DFT results

[r2SCAN] Pt9LiAg2 (P-3m1): mean density of states in a window of roughly ±0.4 eV centred on EF = 0.733 states/eV per atom, ΔH_mix relative to Pt3Ag (Pm-3m) and Pt3Li (Pm-3m) = 12.55 meV atom⁻¹
[LDA] LaCu2GaGe (P4/nmm), (100) surface, 4.2 Å film: mean density of states in a window of roughly ±0.2 eV centred on EF = 0.915 states/eV per atom
[PBEsol] Nb2MoGa2 (P4/mbm): mean density of states in a window of roughly ±0.2 eV centred on EF = 0.358 states/eV per atom
[r2SCAN] SnGe3O8 (Pmmm), N substituting for O (N_O) (site 3 of 4), 1 in 32: net spin magnetization integrated over the cell = 1 μ_B, maximum local spin moment = 0.683 μ_B
[PBEsol] Ru2CoNi (P-6m2), (11-20) surface, 5.2 Å film: mean nearest-neighbour distance = 2.436 angstrom, slab thickness d between the centres of the outermost atoms = 3.760 angstrom, separation of the closest pair of atoms = 2.413 angstrom
[SevenNet-l3i5 (machine-learned potential)] TiTa3W2N6 (P3m1): formation enthalpy = -0.9 eV/atom
[PBEsol] AgBi2S3F (P2_1/m), (010) face, 5.9 Å film: E_vac − E_VBM = 5.0 eV
[MACE-MPA-0 (machine-learned potential)] TiCu7Al5 (C2), Si substituting for Al (Si_Al) (next to 6 Cu), 1 in 10: ΔE_sub = 0.0 eV